The H_{i}-N_{Te} associate in zinc-blende ZnTe (charge 0, C3v symmetry, atom: the defect's H, with 1 N as neighbours) was studied in r2SCAN meta-GGA, where its Einstein wavenumber ν̃_E in the stiffest direction with the remaining atoms held fixed equals 3238 cm-1, its second-highest vibrational wavenumber from the single-atom partial Hessian (all other atoms frozen) equals 831 cm-1 and its Einstein wavenumber along the softest principal axis (all other atoms fixed) equals 830 cm-1.